DFT results

Formula; System; Method; Remark; Result
bare TiN(100) slab; "reaction [C5HF6O2]* + MoO2Cl2 → Cl* + [C5HF6O2]MoO2Cl* at a full inhibitor layer of hexafluoroacetylacetone (enol) (bound by Hhfac → C5HO2F6* + ½ H2; 2.8 per nm²), less one molecule per cell,, supercell area of 1.78 nm²"; rev-vdW-DF2//r²SCAN+rVV10; "not checked against measurements; in the adsorbed product the ligand only bridges to the surface; its electronic state is in doubt; other bonds change too"; reaction energy from the separated reactants to the adsorbed products -3.57 eV
bare W(110) slab; "reaction MoCl5 → MoCl5* (between the inhibitors) at a full inhibitor layer of C6H6 (bound by C6H6 → C6H5* + ½ H2; 2.7 per nm²), 1.48 nm² surface unit cell, gas-phase pressure of 10 Pa"; transition-state theory on rev-vdW-DF2//r²SCAN+rVV10; "not checked against measurements; each molecule is taken to wait as the bound ion; from a constrained structure, not a true saddle; the adsorbed precursor is ionized, so this holds only at about one per cell; the inhibitors move aside, over an unknown barrier; the product can fall back, so it assumes a further step that takes 1 s; the top may be a constrained point on the way into the layer; the top may be too high; with estimated vibrations"; base-10 logarithm of the per-site net rate in s⁻¹ at 250 °C, assuming no competing reactions -1.2
amorphous HfO2 with 6.7 OH per nm²; "reaction [C2H5O]* + Hf(NEtMe)4 → NEtMe* + [C2H5O]Hf(NEtMe)3 (Hf(NEtMe)4 = tetrakis(ethylmethylamido)hafnium) at a full inhibitor layer of ethanol (bound by EtOH + OH* → C2H5O* + H2O; 5.9 per nm²), less one molecule per cell,, 1.19 nm² cell, gas at 10 Pa"; transition-state theory on ωB97M-V//r²SCAN+rVV10; "not checked against measurements; one patch of a glass that a learned potential made; the separated products may be too high; with estimated vibrations"; "Ea for desorption of the gaseous product (Arrhenius, 250 °C) 0.93 eV; log10 k in s⁻¹ for the product desorption step at 250 °C 10.5"
SiOCH, modeled as methylated amorphous SiO2 with 2.8 Si-CH3 and 1.4 OH per nm²; "reaction Ru(tmm)(CO)3 → Ru(tmm)(CO)2* + CO (Ru(tmm)(CO)3 = tricarbonyl(trimethylenemethane)ruthenium) at a full inhibitor layer of 1,3-diisopropylimidazol-2-ylidene (bound by IiPr + H* → C9H17N2*; 0.7 per nm²), 1.45 nm² surface unit cell, gas-phase pressure of 10 Pa"; transition-state theory on r²SCAN+rVV10; "not checked against measurements; from a constrained structure, not a true saddle; one patch of a glass that a learned potential made; the slab may have a lower form; with estimated vibrations"; "log10(ν / s⁻¹) of the reaction out of the adsorbed state at 250 °C 13.1; log k (base 10, k in s⁻¹) for the surface reaction from the adsorbed state at 250 °C -11.3"
bare Ru(0001); "reaction Hf(NMe2)4 → C8H23HfN4* + H* (by C-H scission; Hf(NMe2)4 = tetrakis(dimethylamido)hafnium) at a full inhibitor layer of butylsilane (bound by SiH3(nBu) → SiC4H10* + H2; 6.3 per nm²), less one molecule per cell,, 1.57 nm² cell"; r²SCAN+rVV10; "not checked against measurements; a surface atom is drawn up, over an unknown barrier; from a constrained structure, not a true saddle; the reference layer relaxed to a lower form"; "ETS − E(separated reactants) 5.01 eV; activation energy Ea referenced to the adsorbed state 5.64 eV; ETS(inhibited) − ETS(uninhibited), each at its best site 8.58 eV"
bare Cu(111) slab; full inhibitor layer of isopropanol (bound by iPrOH → C3H7O* + ½ H2), 1.48 nm² supercell, coverage of 3.4 molecules/nm²; r²SCAN+rVV10; -; "mean d_O-Cu at the adsorbate-surface interface 2.02 Å; average Bader charge on each molecule's largest adsorbed fragment -0.61 e; difference in cell dipole moment, inhibited minus uninhibited surface (positive if its positive end points outward) 1.32 e Å"
Mo native oxide, modeled as a-MoO3 with 4.1 OH/nm²; reaction Hf(MeCp)2Me2 → HfC13H17* + CH3* (Hf(MeCp)2Me2 = dimethylbis(methylcyclopentadienyl)hafnium), 1.46 nm² surface unit cell, gas-phase pressure of 10 Pa; transition-state theory on HSE06-D3(BJ)//r²SCAN+rVV10; "r2SCAN+rVV10 missed its lab check on sticking probabilities; a higher saddle may lie on the way; a spin crossing wasn't calculated; its electronic state is in doubt; one patch of a glass that a learned potential made; the path was followed in a higher electronic state; the product isn't quite the equation's; with estimated vibrations"; "base-10 logarithm of the per-site net rate in s⁻¹ at 150 °C, assuming no competing reactions 2.9; base-10 logarithm of the per-site net rate in s⁻¹ at 250 °C, assuming no competing reactions 2.0; base-10 logarithm of the per-site net rate in s⁻¹ at 350 °C, assuming no competing reactions 1.4; base-10 logarithm of the per-site net rate in s⁻¹ at 450 °C, assuming no competing reactions 1.0"